formula  system  functional  remark  initial-state ΔBE(O 1s) vs. the O mean in the defect-free film [eV]  initial-state ΔBE(O 1s) vs. the same atom without the defect [eV]
a-InGaZnO4 model prepared by cooling at 270 K/ps  O atom (bonded to 2 In, 1 Ga and 1 Zn; 2.44 Å from the defect) at interstitial H (charge -1; as H on metal; nearest metals Ga at 1.7 Å, Zn at 1.8 Å, Zn at 2.6 Å, In at 3.0 Å and Ga at 3.1 Å)  DFT (r2SCAN)  not checked against measurements; a learned potential made the glass; usually not the lowest form at this charge; without the cell's charged background, about 0.2 eV higher per unit of positive charge; with the core hole its sign may differ  0.33  -0.43